r2SCAN+SOC gives Sb_Nb in a sheet of NbOBr2 (niobium oxydibromide) (1 in every 8 substituted) an electron affinity (EA) of 5.10 eV.
DFT (PBEsol) gives Sc_Ca (next to 6 Ga and 2 Ni) in triclinic Ca3NiGa3 in P-1 (1 in every 12 substituted) (remark: doubtful: it relaxed to a cell whose proportions differ from the given one's by over 8%) a DOS within ~0.4 eV of E_F of 0.575 states/eV per atom.